Computed values

crystal; space group; functional; remark; formation energy referenced to the Cmc21 phases of Ag2SnSSe2 and Ag2SnSTe2 [meV per atom]
ordered Ag2SnSTe1.5Se0.5; P1, triclinic; HSE; doubtful: it includes the strain energy of another functional's geometry; 2.117